Calculated properties

rocksalt NaCl, (001) facet, 14.0 Å thin film by MS2 -> conduction band minimum below the vacuum level 1.17 eV [observed: NaCl (Fm-3m): electron affinity 0.5 eV]
Fe2NbTe3 in P21/m, freestanding sheet, 2-layer-thick film by rVV10 -> mean nearest-neighbour (NN) spacing 2.626 angstrom, vertical height h between the lowest and highest atoms 11.25 angstrom, avg. interlayer spacing 7.174 angstrom
W7Ti in P-4m2, substitutional niobium on the titanium site (Nb_Ti), 1 out of 4 by HSE12s -> electronic DOS in a window of about ±0.4 eV centered on the Fermi energy 0.515 states/eV per atom
Ti2HfSiO8 in Cmm2 by DFT-LDA -> direction-averaged hole mass m_h (harmonic mean) 2.138 m₀
Cu2NiSi in I-4m2, (100) facet, 5.4 Å thin film by DFT (PBEsol) -> γ_surf 1.93 J m-2
ordered TaW0.75Mo0.25 in Pmmm, substitutional lead on the tantalum site (Pb_Ta) (next to 4 Mo and 4 W), 1 out of 16 by r2SCAN+SOC -> electronic DOS in a window of about ±0.4 eV centered on the Fermi energy 0.720 states/eV per atom
ordered Mg0.75Zn0.25O in Imm2, substitutional mercury on the zinc site (Hg_Zn), 1 out of 8 by DFT (r2SCAN) -> lattice parameter a 3.494 angstrom, lattice parameter b 8.530 angstrom, c lattice constant 6.037 angstrom, ⟨d_NN⟩ (dopant site, 5-fold coordination) 2.259 angstrom, volumetric strain based on volume per atom 1.616 %
WCo2Si3 in P-4m2, neutral cobalt antisite on the silicon site (Co_Si) (site 2 of 3), 24-atom cell, μ_i = μ_i(pure element) by hybrid DFT (HSE06) (remark: doubtful: it includes the strain energy of another functional's geometry) -> formation energy 2.58 eV
Zn3MgS2Te2 in P3m1, substitutional copper on the magnesium site (Cu_Mg) (next to 3 S and 1 Te), 1 out of 6 by DFT (r2SCAN) (remark: doubtful) -> total spin moment per cell 0.292 μB, highest spin moment of any atom 0.048 μB
AgPd in P-6m2, neutral nitrogen interstitial defect (N_i), 36-site supercell, μ_Pd at the Pd-rich limit by rev-vdW-DF2 (remark: doubtful: it includes the strain energy of another functional's geometry) -> formation energy 1.97 eV
ordered In0.5Ga0.5P in Cm by DFT (r2SCAN) -> mean interatomic distance between gallium and its 4 nearest neighbouring atoms 2.393 angstrom
Hf2NiAl3 in P63/mmc, neutral Al-on-Ni antisite, 36-atom cell by DFT (PBEsol) -> electronic DOS in a window of about ±0.4 eV centered on the Fermi energy 0.758 states/eV per atom
PdNi5Co8Fe2 in Cm by DFT (PBEsol) -> electronic DOS in a window of about ±0.4 eV centered on the Fermi energy 1.108 states/eV per atom, degree of spin polarisation around E_F -59.92 %, highest spin moment of any atom 2.521 μB, enthalpy of mixing ΔH_mix from the Pm end members FeCo4Pd3 and FeCo4Ni3 5.529 meV per atom
Pd3Mo2, (001)-cut slab, film thickness ~10 Å, {100}-oriented with respect to the parent cubic axes, Pt in place of the outermost Pd by DFT-LDA -> vacuum work function 5.04 eV
W3Ta3C2N4 in P3m1 by TM -> electronic DOS in a window of about ±0.4 eV centered on the Fermi energy 0.178 states/eV per atom
BiSb3SeTe5, neutral missing tellurium atom (v_Te) (site 2 of 5) in a sheet, cell size N_atoms = 20 by HSE06@PBE (remark: doubtful) -> ionization energy 4.50 eV
NbRhNi2 in P4/mmm by hybrid DFT (HSE06) -> average volume per atom 12.8 Å³ per atom
LaRhSi2 in Cmcm, (001) surface, 6.3 Å film by HSE12s+SOC (remark: doubtful: it includes the strain energy of another functional's geometry) -> γ_surf 1.34 J m-2
hcp Ag in P63/mmc, Ta substituting for Ag, 1 in 36 by DFT (r2SCAN) -> substitution energy E_sub 2.37 eV
Co5FeB2 in P21 by DFT (PBEsol) -> total magnetic moment per atom 0.93 μB/atom
In7Te10 in R32, substitutional sulfur on the tellurium site (S_Te) (site 2 of 5), 1 out of 20 by DFT (r2SCAN) -> lattice parameter a 15.23 angstrom, c lattice constant 19.13 angstrom, ⟨d_NN⟩ (dopant site, 2-fold coordination) 2.431 angstrom, volumetric strain based on volume per atom -1.284 %
SrBi2O6 in P-31m, neutral Bi vacancy, 27-atom cell by DFT (r2SCAN) -> total spin moment per cell 3.001 μB, highest spin moment of any atom 0.450 μB
In3Ru in Pnma, (100) facet, 10.9 Å thin film by vdW-DF2 -> vacuum work function 4.19 eV
Y2IrSi in C2, Ag substituting for Ir, 1 in 7 by hybrid DFT (HSE06) -> substitution energy E_sub 1.65 eV